First-principles data

(Zn, Sb) co-doped anatase TiO2 (2 Zn_Ti + 4 Sb_Ti in 12 f.u.), lowest arrangement found, stress-free, space group Cc / r²SCAN+rVV10 (remark: not checked against measurements) / largest displacement of O from its ideal site: 0.13 Å